compound; symmetry; system; method; remark; result
Cr7S8; C2/m, No. 12; -; MACE-MPA-0 (machine-learned potential); not the ground state; formation energy -0.58 eV per atom
CrV2WN4; P3m1, No. 156; P3m1 ordering, 14% unlike pairs; r²SCAN; -; average volume per atom 8.9 A^3/atom